Computed values

Formula & Case & Functional & Remark & Result \\
\hline
gas-phase reaction Sb(NMe2)3 + NH3 → Sb(NH2)(NMe2)2 + HNMe2 & - & ωB97M-V//PBE0-D3(BJ) & not checked against measurements & enthalpy of reaction at 298 K 6.5 kJ mol⁻¹; ΔrG (298 K, 1 bar) -2 kJ mol⁻¹; ΔrG (500 K, 1 bar) -8 kJ mol⁻¹; ΔrG (700 K, 1 bar) -15 kJ mol⁻¹ \\
gas-phase oxygen transfer Ir(acac)(CO) + N2O → IrO(acac)(CO) + N2 & acac: acetylacetonate & r2SCAN-D4//ωB97X-D3(BJ) & the same calculation in ωB97M-V missed its lab check on transition metals' reaction enthalpies; strong spin-orbit coupling is left out & ΔH_rxn at 298 K -218.0 kJ mol⁻¹ \\
the gas-phase reaction SiF3N(CH3)2 → SiF3N(CH2)(CH3) + H & - & RPBE//PBE0-D3(BJ) & not checked against measurements & enthalpy of reaction at 298 K 364.0 kJ mol⁻¹ \\
gas-phase reaction Lu(NEtMe)3 → LuH(NEtMe)2 + MeN=CHMe & - & CCSD(T)//PBE0-D3(BJ) & not checked against measurements & enthalpy of reaction at 298 K 177.7 kJ mol⁻¹ \\
gas-phase reaction Co(Me-amd)2 → Co(Me-amd) + Me-amd & Me-amd: N,N'-dimethylacetamidinate & RPBE//PBE0-D3(BJ) & not checked against measurements; a ground state's spin is unsure & enthalpy of reaction at 298 K 315.0 kJ mol⁻¹ \\
gas-phase reaction Ta(N(CH3)2)5 → Ta(CH3NCH2)(N(CH3)2)3 + HN(CH3)2 & - & optB88-vdW//PBE0-D3(BJ) & not checked against measurements & enthalpy of reaction at 298 K 107.6 kJ mol⁻¹ \\
gas-phase formation of Pt(SiH₃)Cl(CO)₂ and HCl from PtCl₂(CO)₂ and SiH₄ by silylation & - & PBE0-D3(BJ)//ωB97X-D3(BJ) & not checked against measurements & ΔH_rxn at 298 K -23.6 kJ mol⁻¹ \\
bimolecular oxidative-addition reaction between Co(CH₂CHCH₂)(CO)₂(g) and H₂O(g) producing CoH(CH₂CHCH₂)(OH)(CO)₂(g) & - & PW6B95-D3(BJ)//ωB97X-D3(BJ) & the same calculation in ωB97M-V missed its lab check on transition metals' reaction enthalpies; a species has a lower, rearranged form & ΔH_rxn at 298 K 98.1 kJ mol⁻¹ \\
gas-phase reaction MoO2Br2 + SiH(OSiH3)3 → MoO2(Si(OSiH3)3)Br + HBr & second reactant: a molecular model of a hydride; surface modeled: silica & ωB97M-V//ωB97X-D3(BJ) & not checked against measurements; a species has a lower, rearranged form & ΔH_rxn at 298 K 117.0 kJ mol⁻¹; Gibbs free energy of the products relative to the reactants at 100 °C and 1 bar 122.5 kJ mol⁻¹; Gibbs free energy of the products relative to the reactants at 200 °C and 1 bar 124.7 kJ mol⁻¹; Gibbs free energy of the products relative to the reactants at 300 °C and 1 bar 126.9 kJ mol⁻¹; Gibbs free energy of the products relative to the reactants at 400 °C and 1 bar 129.1 kJ mol⁻¹ \\
gas-phase reaction Al(iPr-amd)(CH3)2 → Al(CH3CH(CH2)NC(CH3)NCH(CH3)CH3)(CH3) + CH4 & iPr-amd: N,N'-diisopropylacetamidinate & ωB97M-V//PBE0-D3(BJ) & not checked against measurements & enthalpy of reaction at 298 K 134.2 kJ mol⁻¹ \\
the gas-phase addition WO2Cl2 + Si2H6 → W(SiH3O)2Cl2 & - & PW6B95-D3(BJ)//ωB97X-D3(BJ) & not checked against measurements; strong spin-orbit coupling is left out & ΔH_rxn at 298 K -73.8 kJ mol⁻¹ \\
gas-phase reaction SiH3N(CH3)2 → SiH3NCH3 + CH3 & - & rev-vdW-DF2//PBE0-D3(BJ) & not checked against measurements & enthalpy of reaction at 298 K 346.4 kJ mol⁻¹ \\
gas-phase reaction Ta(NEt2)5 + H2S → Ta(NEt2)4(SH) + HNEt2 & - & ωB97M-V//PBE0-D3(BJ) & not checked against measurements & enthalpy of reaction at 298 K -45.0 kJ mol⁻¹; ΔrG (298 K, 1 bar) -61 kJ mol⁻¹; ΔrG (500 K, 1 bar) -71 kJ mol⁻¹; ΔrG (700 K, 1 bar) -81 kJ mol⁻¹ \\
gas-phase reaction BH2(NHMe) → BH3 + HN=CH2 & - & r2SCAN-D4//PBE0-D3(BJ) & not checked against measurements & enthalpy of reaction at 298 K 277.8 kJ mol⁻¹ \\
gas-phase reaction SiH3N(C(CH3)(NCH(CH3)2))(CH(CH3)2) → HiPr-amd + SiH2 & HiPr-amd: N,N'-diisopropylacetamidine & RPBE//PBE0-D3(BJ) & not checked against measurements & enthalpy of reaction at 298 K 228.2 kJ mol⁻¹ \\
gas-phase reaction Zn(C2H5)(dmap) → Zn(C2H5) + dmap & dmap: 1-dimethylamino-2-propoxide & optB88-vdW//PBE0-D3(BJ) & not checked against measurements & enthalpy of reaction at 298 K 341.1 kJ mol⁻¹ \\
gas-phase reaction SiH3(tBu) → SiH4 + Me2C=CH2 & - & ωB97M-V//PBE0-D3(BJ) & not checked against measurements & enthalpy of reaction at 298 K 99.8 kJ mol⁻¹; ΔrG (298 K, 1 bar) 54 kJ mol⁻¹; ΔrG (500 K, 1 bar) 24 kJ mol⁻¹; ΔrG (700 K, 1 bar) -6 kJ mol⁻¹ \\
gas-phase reaction AlH(CH3)F → Al(CH3) + HF & - & r2SCAN-D4//PBE0-D3(BJ) & not checked against measurements & enthalpy of reaction at 298 K 316.0 kJ mol⁻¹ \\
gas-phase reaction CH3F → CH3 + F & - & ωB97M-V//PBE0-D3(BJ) & not checked against measurements & enthalpy of reaction at 298 K 461.4 kJ mol⁻¹ \\
the gas-phase reaction SiI3OC(CH3)(CHC(CH3)(O)) → SiIOC(CH3)(CHC(CH3)(O)) + I2 & - & rev-vdW-DF2//PBE0-D3(BJ) & not checked against measurements & enthalpy of reaction at 298 K 162.5 kJ mol⁻¹ \\
the gas-phase reaction Al(N(CH3)2)2(hfac) → Al(N(CH3)2)(hfac) + N(CH3)2 & hfac: hexafluoroacetylacetonate & PBE0-D3(BJ) & not checked against measurements & enthalpy of reaction at 298 K 275.0 kJ mol⁻¹; entropy change on reaction at a temperature of 298 K and a pressure of 1 bar 184 J/(mol K) \\
the gas-phase reaction CH3CH2CH2CH3 → 2 C2H5 & - & optB88-vdW//PBE0-D3(BJ) & - & enthalpy of reaction at 298 K 347.7 kJ mol⁻¹ \\
gas-phase reaction Ru(Me-amd)2(CO)2 → Ru(Me-amd)(CH3)(CO)2 + CH3NCNCH3 & Me-amd: N,N'-dimethylacetamidinate & rev-vdW-DF2//PBE0-D3(BJ) & not checked against measurements & enthalpy of reaction at 298 K 196.3 kJ mol⁻¹ \\
ligand-exchange pathway from YCl₃ + AlH₃ to YHCl₂ + AlH₂Cl in the gas phase & - & ωB97M-V//ωB97X-D3(BJ) & not checked against measurements & ΔH_rxn at 298 K 65.0 kJ mol⁻¹; Gibbs free energy of the products relative to the reactants at 100 °C and 1 bar 54.6 kJ mol⁻¹; Gibbs free energy of the products relative to the reactants at 200 °C and 1 bar 51.3 kJ mol⁻¹; Gibbs free energy of the products relative to the reactants at 300 °C and 1 bar 47.9 kJ mol⁻¹; Gibbs free energy of the products relative to the reactants at 400 °C and 1 bar 44.3 kJ mol⁻¹ \\
gas-phase reaction PtO → Pt + O & - & RPBE//PBE0-D3(BJ) & not checked against measurements; spin-orbit coupling is treated only roughly; a ground state's spin is unsure & enthalpy of reaction at 298 K 407.3 kJ mol⁻¹ \\
gas-phase reaction Al(hfac)(CH3)2 → Al(hfac)(CH3) + CH3 & hfac: hexafluoroacetylacetonate & rev-vdW-DF2//PBE0-D3(BJ) & not checked against measurements & enthalpy of reaction at 298 K 252.0 kJ mol⁻¹ \\
the gas-phase reaction BiH2(OiPr) → BiH2(OH) + propene & - & PBE0-D3(BJ) & not checked against measurements & enthalpy of reaction at 298 K 72.7 kJ mol⁻¹; reaction entropy at a temperature of 298 K and a pressure of 1 bar 170 J/(mol K) \\
gas-phase reaction IrF6 + H2 → IrHF5 + HF & - & r2SCAN-D4//PBE0-D3(BJ) & not checked against measurements & enthalpy of reaction at 298 K 2.0 kJ mol⁻¹ \\
gas-phase reaction ScCl3 + NH3 → ScCl2(NH2) + HCl & - & ωB97M-V//PBE0-D3(BJ) & not checked against measurements & enthalpy of reaction at 298 K 87.8 kJ mol⁻¹; ΔrG (298 K, 1 bar) 86 kJ mol⁻¹; ΔrG (500 K, 1 bar) 84 kJ mol⁻¹; ΔrG (700 K, 1 bar) 81 kJ mol⁻¹ \\
gas-phase reaction Al(CH3CH(CH2)CH3)2(N(CH3)2) → Al(CH3CH(CH2)CH3)(CH3CHCH2)(N(CH3)2) + CH3 & - & ωB97M-V//PBE0-D3(BJ) & not checked against measurements & enthalpy of reaction at 298 K 336.6 kJ mol⁻¹ \\
MoO₂I₂ + H₂O → MoO(OH)₂I₂ (addition, gas phase) & - & PW6B95-D3(BJ)//ωB97X-D3(BJ) & not checked against measurements & ΔH_rxn at 298 K 2.7 kJ mol⁻¹ \\
the gas-phase reaction Y(EtCp)3 + H2O → Y(EtCp)2(OH) + EtCpH & - & ωB97M(2)//PBE0-D3(BJ) & not checked against measurements & enthalpy of reaction at 298 K 21.2 kJ mol⁻¹ \\